Simulation summary

Sc2OsRh (space group Fm-3m) was studied in r2SCAN+rVV10, where its net magnetic moment μ equals 0.00 μB/atom.